Calculated properties

amorphous SiO2 film surface with an areal OH density of 4.1/nm², ethanol adsorbed, 10 Pa gas pressure, 1.45 nm² cell by transition-state theory on rev-vdW-DF2//r²SCAN+rVV10 (remark: not checked against measurements; one patch of a glass that a learned potential made; the slab has a lower form) => base-10 logarithm of the equilibrium fractional coverage of the intact adsorbate at 250 °C, without reactions -4.0